Calculated properties

- YSc5N6 (P-3m1), neutral Li interstitial, periodic cell with 36 atoms: r2SCAN average DOS within approximately ±0.4 eV of the Fermi level 0.071 states/eV per atom
- KLaTi2O6 (P4/mmm), neutral K vacancy, 40-atom cell, from the pure elements: r2SCAN (remark: doubtful: it includes the strain energy of another functional's geometry) energy of formation 4.52 eV
- HfZrSiN4 (I212121): PBEsol formation energy from the elements -1.43 eV/atom
- Hf2TiSiO8 (Imm2): PBEsol average distance between Hf and its 6 nearest neighbours 2.065 angstrom
- NbW3O8 (C222): LDA atomic volume 10.7 Å3/atom
- (100) orthorhombic AgInS2 surface, t_film = 10.5 Å: r2SCAN electron affinity 4.71 eV
- CdZnP2S6 (C2): PBE+D3(BJ) formation energy from the elements -0.51 eV/atom
- NaBi, (110) film, about 14 Å thick ({100} on the underlying cubic axes), with K for the outermost Na: LDA (remark: doubtful) average DOS within approximately ±0.2 eV of the Fermi level 0.475 states/eV per atom